TaB2(10-11)/As2S3(010) interface by r²SCAN+rVV10 -> shortest distance across 1.84 Å, interface dipole -0.443 eV
Pm-3n W(100) on F-43m SiC(100) by r²SCAN+rVV10 -> shortest distance across 2.04 Å
I41/amd Sn(100) on P212121 BaSiO3(001) by r²SCAN+rVV10 -> shortest distance across 2.33 Å, interface dipole 2.04 eV
Fm-3m ZrN(100) on P-3m1 Nd2O3(0001) by r²SCAN+rVV10 -> shortest distance across 2.10 Å, interface dipole -0.423 eV
I4/mcm CuAl2(101) on P63/mmc MoSe2(0001) by r²SCAN+rVV10 -> shortest distance across 2.55 Å, interface dipole 0.154 eV
Ag(111)/RbPrSe2(0001) interface by r²SCAN+rVV10 -> shortest distance across 3.43 Å, interface dipole 2.23 eV
Ni2Si(100)/CuGaSe2(101) interface by r²SCAN+rVV10 -> shortest distance across 2.24 Å, interface dipole -0.0617 eV
MnPt(101)/La4Ti3O12(01-12) interface, coincidence cell 2 by r²SCAN+rVV10 -> shortest distance across 1.91 Å
A15 W(110)/ScAlN2(110) [wurtzite (10-10)] interface, coincidence cell 2 by r²SCAN+rVV10 -> shortest distance across 1.98 Å, interface dipole 2.29 eV
NbB(010)/MgO(100) interface by r²SCAN+rVV10 -> shortest distance across 2.44 Å, interface dipole 2.11 eV
Zr(0001)/BaSiO3(001) interface by r²SCAN+rVV10 -> shortest distance across 2.12 Å, interface dipole 2.81 eV
TbZn(110)/trigonal SiO2(10-10) interface by r²SCAN+rVV10 -> shortest distance across 2.08 Å
ScPt3(111)/Mg2Sn(111) interface by r²SCAN+rVV10 -> shortest distance across 2.62 Å, interface dipole 1.81 eV
Im-3m Nb(110) on Fm-3m LaN(100), fit 2 by r²SCAN+rVV10 -> shortest distance across 2.02 Å, interface dipole 2.49 eV
Im-3m Ta(110) on I4/mmm Sr4P2O(001), fit 3 by r²SCAN+rVV10 -> shortest distance across 2.71 Å, interface dipole 3.27 eV
P4/mmm TiAl(110) on I4/mmm Nd2O2Te(102) by r²SCAN+rVV10 -> shortest distance across 1.92 Å, interface dipole 1.81 eV